Calculated properties

| Formula | Symmetry | Functional | Formation energy per atom [eV/atom] |
|---|---|---|---|
| C3H7NO2Se | P212121, No. 19 | r2SCAN+D3(BJ) | -0.45 |